DFT results

Task: estimate the DFT-r2SCAN result for a Σ = 19 (532) symmetrical tilt boundary about the [-111] axis in b.c.c. Fe (remark: r2SCAN probably overstates its magnetism; may depend on the cell's size).
Answer: shortest Fe-Fe distance 2.32 Å